First-principles data

Q: What does r2SCAN meta-GGA give for Ag4SO4 (space group I-42m, No. 121)?
A: The average Ag Bader charge is 0.38 e, the average S Bader charge is 4.03 e and the average O Bader charge is -1.39 e.

Q: What does r2SCAN+U+rVV10 give for Rb4MnBr7 (space group C2/m, No. 12)?
A: The average Rb Bader charge is 0.85 e, the average Mn Bader charge is 1.42 e and the average Br Bader charge is -0.69 e.

Q: What does r2SCAN meta-GGA give for Na4SiS4 (space group P-421c, No. 114)?
A: The average Na Bader charge is 0.85 e, the average Si Bader charge is 2.68 e and the average S Bader charge is -1.52 e.

Q: What does r2SCAN meta-GGA give for EuPt2Si2 (space group P4/nmm)?
A: The average Eu Bader charge is 1.44 e, the average Pt Bader charge is -1.58 e and the average Si Bader charge is 0.86 e.

Q: What does r2SCAN+rVV10 give for Tl4TeSe2 (space group Cmcm, No. 63)?
A: The average Tl Bader charge is 0.51 e, the average Te Bader charge is -0.50 e and the average Se Bader charge is -0.77 e.

Task: estimate the r2SCAN meta-GGA result for CoPt2 (space group Pnma).
Answer: average Co Bader charge 0.66 e and average Pt Bader charge -0.33 e

Task: estimate the r2SCAN+rVV10 result for FeNbSe2 (space group P21/c, No. 14).
Answer: average Fe Bader charge 0.35 e, average Nb Bader charge 1.24 e and average Se Bader charge -0.79 e

Task: estimate the r2SCAN meta-GGA result for Ti2TaRh3 (space group P4/mmm, No. 123).
Answer: average Ti Bader charge 1.44 e, average Ta Bader charge 1.06 e and average Rh Bader charge -1.32 e

Task: estimate the r2SCAN+rVV10 result for La6Se5 (space group C2/m, No. 12).
Answer: average La Bader charge 1.31 e and average Se Bader charge -1.57 e

Q: What does r2SCAN meta-GGA give for La2Ir5Zn5 (space group Pmmm)?
A: The average La Bader charge is 1.65 e, the average Ir Bader charge is -0.90 e and the average Zn Bader charge is 0.24 e.

Task: estimate the r2SCAN meta-GGA result for BaSr3Zn (space group C2/m).
Answer: average Ba Bader charge 0.65 e, average Sr Bader charge 0.67 e and average Zn Bader charge -2.39 e

Task: estimate the r2SCAN+rVV10 result for C5H4O2N2 (space group P21/m, No. 11).
Answer: average C Bader charge 0.81 e, average H Bader charge 0.26 e, average O Bader charge -1.23 e and average N Bader charge -1.30 e

Q: What does r2SCAN+rVV10 give for Cs3La2YSe6 (space group C2/m, No. 12)?
A: The average Cs Bader charge is 0.77 e, the average La Bader charge is 1.86 e, the average Y Bader charge is 1.98 e and the average Se Bader charge is -1.34 e.

Q: What does r2SCAN meta-GGA give for NiGaSn (space group F-43m)?
A: The average Ni Bader charge is -0.62 e, the average Ga Bader charge is 0.26 e and the average Sn Bader charge is 0.36 e.

Task: estimate the r2SCAN+rVV10 result for BaSn2Bi2 (space group R-3m, No. 166).
Answer: average Ba Bader charge 1.23 e, average Sn Bader charge 0.25 e and average Bi Bader charge -0.86 e

Q: What does r2SCAN meta-GGA give for TmRh2Ge2 (space group I4/mmm, No. 139)?
A: The average Tm Bader charge is 1.72 e, the average Rh Bader charge is -0.70 e and the average Ge Bader charge is -0.16 e.